Computed values

PBEsol run on La4Al3Ga (space group C2/m) finished: volume per atom = 25 Å³ per atom
r²SCAN+D3(BJ) run on Bi2OS2 (space group P4/nmm), at 2 GPa finished: effective mass of electrons = 0.22 mₑ
PBEsol run on Ca2Ni2O5 (space group P4/mmm) finished: DOS within ~0.2 eV of EF = 0.652 states/eV per atom
HSE06+D3(BJ) run on alpha-oxygen (space group C2/m), under biaxial strain of -4.5% in the (100) plane finished: orientationally averaged effective hole mass (harmonic average) = 4.331 mₑ, largest on-site spin moment = 0.834 μB
v2-sregTM run on HfV2C2 (space group C2) finished: DOS within ~0.4 eV of EF = 0.548 states/eV per atom
HSE06 run on InSb3STe5 (space group Cm) finished: effective mass of electrons = 0.20 mₑ
PET-OMat-S (machine-learned potential) run on VCo4Ga3 (space group P4/mmm) finished: E_form = -0.2 eV atom⁻¹
r²SCAN+D3(BJ) run on C5H8Se3 (space group C2/c) finished: calculated minimum direct band gap = 1.973 eV
r²SCAN+D3(BJ)-ATM run on Hf3AuN (space group Pm-3m), under biaxial strain of +1% in the (110) plane finished: DOS within ~0.2 eV of EF = 0.501 states/eV per atom, E_strained − E_unstrained = 3.205 meV atom⁻¹, mean in-plane stress σ∥ (positive = tensile) = 3.071 GPa
MGGAC run on LiZrRhSn (space group F-43m) finished: effective mass of electrons = 2.79 mₑ
r2SCAN run on Cr3Si-type V3Ge, uniaxial strain ∥ [110]: -1.5% finished: DOS within ~0.2 eV of EF = 1.367 states/eV per atom, E_strained − E_unstrained = 1.331 meV atom⁻¹, uniaxial tensile stress (negative in compression) = -2.257 GPa
PBEsol run on MoSi2-type Ti2Pd (space group I4/mmm), uniaxial ε_[001] = +1.5%, ε⊥ = 0 finished: DOS within ~0.2 eV of EF = 0.646 states/eV per atom, Fermi-surface average of vF = 4.107 10⁵ m/s, E_strained − E_unstrained = 1.608 meV atom⁻¹, uniaxial tensile stress (negative in compression) = 2.653 GPa